Calculated properties

We ran HSE06 on the (110) surface of Ti3In (Fm-3m) (6.9 Å film) (remark: doubtful: the cell's symmetry or starting geometry may have kept it from a lower structure) and found that its WF is 4.2 eV.
We ran r²SCAN on the (10-10) surface of Hf2CrB6 (P6/mmm) (4.6 Å film) (remark: doubtful) and found that its WF is 4.3 eV.
We ran r²SCAN on the (001) surface of MoCo2 (Cmcm) (6.1 Å thick) (remark: doubtful) and found that its WF is 4.7 eV.
When a 2D form of WV3Se8 is calculated with PBEsol, the WF is 5.5 eV.
When a 2D form of Ta2Te3 (P21/m) (2 layers thick) is calculated with r²SCAN+D3(BJ)+SOC, the WF is 4.4 eV.
When a thin (100)-oriented layer of Pt2Pd2Sn (thickness ≈ 9 Å, indexed as {100} in the underlying tetragonal cell, Co substituted for the outermost Pd) is calculated with BEEF-vdW, the WF is 4.8 eV.
We ran HSE06 on the (100) surface of FeRhPd (P4/nmm) (5.4 Å film) (remark: doubtful: the cells may differ in a second way, such as a distortion that only some of them made, so their differences needn't come from the stated change) and found that its WF is 4.3 eV.
We ran HSE06 on a thin (010)-oriented layer of W4B3 (~8 Å thick, outermost W replaced by Cr) (remark: doubtful: the result may owe much to the strain of another method's geometry) and found that its WF is 4.8 eV.
When the (100) surface of LaNi2Si2 (P4/nmm) (6.1 Å thick) is calculated with r²SCAN, the WF is 3.7 eV.
When the (10-11) surface of Pd2CuIn4 (R-3m) (10.9 Å thick) is calculated with r²SCAN, the WF is 4.0 eV.
When the (10-10) surface of Fe3As (P63/mmc) (4.3 Å film) is calculated with mBEEF, the WF is 4.4 eV.
We ran r²SCAN+SOC on the (110) surface of W2MoGe2Si4 (I4mm) (9.1 Å thick) and found that its WF is 4.3 eV.
When the (110) surface of PdAgZn2 (P4/mmm) (6.0 Å thick) is calculated with vdW-DF2, the WF is 4.3 eV.
We ran AM05 on the (11-20) surface of Sc4Pt2AgZn (R-3m) (7.0 Å thick) and found that its WF is 3.1 eV.
We ran r²SCAN on the (110) surface of Au3In3Sn2 (Pmm2) (9.5 Å thick) and found that its WF is 4.4 eV.
We ran HSE06 on the (11-20) surface of LaAg2Zn (R-3m) (11.4 Å thick) and found that its WF is 3.5 eV.